Crystal  Space group  Case  Theory  Remark  Isotropic hyperfine coupling constant of ⁶⁷Zn [MHz]  ⁶⁷Zn dipolar hyperfine coupling T (A∥ = a_iso + 2T) [MHz]
α-Al2O3  R-3c  C on O's site next to Zn on Al's site, charge +2, spin 1/2, about C1 symmetry, nucleus: Zn with 3 O at 1.85 to 2.13 Å and 1 C at 2.11 Å, part of the defect, 2.11 Å from the atom with the most spin  hybrid DFT (HSE06)  the isotropic part lacks core polarization  48.0  4.90
wurtzite ZnO  P63mc  Cu on Zn's site next to N on O's site, charge -1, spin 1/2, about C3v symmetry, nucleus: Zn with 1 N at 1.92 Å and 3 O at 2.01 to 2.03 Å, 3.09 Å from the atom with the most spin, mean of 3 alike  PBEsol on HSE06 geometries  the isotropic part lacks core polarization  -4.09  -1.67